First-principles data

As6O11Sr2 in P1 by r2SCAN -> E(VB) − E(VB−1) 0.28 eV
Li2Se2Sr in P-3m1 by r2SCAN -> E(VB) − E(VB−1) 0.00 eV